Computed values

At the r2SCAN+DMFT at 600 K level, Ruddlesden-Popper Sr3Mn2O7 (double counting: following, kelvin: 600) shows a DMFT magnetic-ion character of the band-edge states (lesser of the two edge values, 0 if there is no gap or a broad band defines it) of 60 %. At the r2SCAN+DMFT at 600 K level, SmMoO3 (Pnma, No. 62) (double counting: following, kelvin: 600) (remark: 4f levels left out) shows a DMFT magnetic-ion character of the band-edge states (lesser of the two edge values, 0 if there is no gap or a broad band defines it) of 77 %. According to r2SCAN+DMFT at 600 K, Cu3MoO6 (Pa-3, No. 205) (double counting: following, kelvin: 600) has a DMFT magnetic-ion character of the band-edge states (lesser of the two edge values, 0 if there is no gap or a broad band defines it) of 43 %. According to PBEsol+DMFT at 600 K, Mn7Ti2O18 (C2/m, No. 12) (double counting: following, kelvin: 600) has a DMFT magnetic-ion character of the band-edge states (lesser of the two edge values, 0 if there is no gap or a broad band defines it) of 55 %. According to r2SCAN+DMFT at 600 K, Cs3MoO4 (Pnma, No. 62) (double counting: following, kelvin: 600) has a DMFT magnetic-ion character of the band-edge states (lesser of the two edge values, 0 if there is no gap or a broad band defines it) of 62 %. At the r2SCAN+DMFT at 600 K level, Cs3NiO3 (P-1, No. 2) (double counting: following, kelvin: 600) shows a DMFT magnetic-ion character of the band-edge states (lesser of the two edge values, 0 if there is no gap or a broad band defines it) of 40 %. At the r2SCAN+DMFT at 600 K level, NbV2O7 (Pa-3, No. 205) (double counting: following, kelvin: 600) shows a DMFT magnetic-ion character of the band-edge states (lesser of the two edge values, 0 if there is no gap or a broad band defines it) of 0.00 %. According to r2SCAN+DMFT at 600 K with no U on the anions, SrTcO3 (Pm-3m) (double counting: following, kelvin: 600) has a DMFT magnetic-ion character of the band-edge states (lesser of the two edge values, 0 if there is no gap or a broad band defines it) of 0.00 %. At the r2SCAN+DMFT at 600 K level, RbOsO4 (I41/a) (double counting: following, kelvin: 600) shows a DMFT magnetic-ion character of the band-edge states (lesser of the two edge values, 0 if there is no gap or a broad band defines it) of 0.00 %. At the r2SCAN+DMFT at 600 K level, Nb4O3N (Pm-3m, No. 221) (double counting: following, kelvin: 600) shows a DMFT magnetic-ion character of the band-edge states (lesser of the two edge values, 0 if there is no gap or a broad band defines it) of 0.00 %.